{"formula": "rock-salt CsBr", "sg": "#225", "xc": "PBE+D3", "average electron effective mass [m₀]": 0.40}
{"formula": "SnSi6C7", "sg": "#160", "case": "+1% (0001) biaxial strain", "xc": "GFN1-xTB (tight binding)", "average electron effective mass [m₀]": 0.73}
{"formula": "Pb2SSe", "sg": "#160", "xc": "PBEsol", "average electron effective mass [m₀]": 0.54}
{"formula": "PbO", "case": "two-dimensional (2D) nanosheet, εyy = +2.4%, other strain components zero, y in-plane and ⊥ shortest lattice vector", "xc": "GLLB-SC", "average electron effective mass [m₀]": 0.46}
{"formula": "rock-salt CsCl", "sg": "Fm-3m", "xc": "LDA", "average electron effective mass [m₀]": 0.38}
{"formula": "tetragonal ZrOS", "case": "-2.4% (110) biaxial strain", "xc": "LDA", "average electron effective mass [m₀]": 0.40}
{"formula": "LuYAl2O6", "sg": "#123", "xc": "r2SCAN", "average electron effective mass [m₀]": 0.47}
{"formula": "Sn2AsF", "sg": "#31", "xc": "PBEsol", "remark": "doubtful: the gap is so narrow that the bands may be inverted", "average electron effective mass [m₀]": 0.22}
{"formula": "Bi4NO4Cl", "sg": "#12", "xc": "PBEsol", "average electron effective mass [m₀]": 0.30}
{"formula": "Pb2ZrTiO6", "sg": "#107", "case": "under biaxial strain of +2% in the (001) plane, other dimensions fixed", "xc": "PBEsol", "remark": "doubtful", "average electron effective mass [m₀]": 0.90}
{"formula": "In8Se7S", "sg": "#6", "xc": "LDA", "remark": "doubtful: the gap is so narrow that the bands may be inverted", "average electron effective mass [m₀]": 0.06}
{"formula": "HfWO5", "sg": "#5", "case": "+1.2% (100) biaxial strain", "xc": "SCAN", "average electron effective mass [m₀]": 2.21}
{"formula": "ZrTi3O8", "sg": "#3", "case": "+1.6% strain applied along the [001] axis", "xc": "GFN1-xTB (tight binding)", "remark": "doubtful", "average electron effective mass [m₀]": 4.14}
{"formula": "HfZr3O8", "sg": "P-4m2", "case": "+1.6% uniaxial strain along [110]", "xc": "r2SCAN", "average electron effective mass [m₀]": 0.88}
{"formula": "Au2BiScO4", "sg": "#164", "xc": "r2SCAN", "average electron effective mass [m₀]": 0.52}
{"formula": "ZnTiWO6", "sg": "Cm", "case": "+2% uniaxial strain along [100], other dimensions held", "xc": "PBE", "remark": "doubtful", "average electron effective mass [m₀]": 1.57}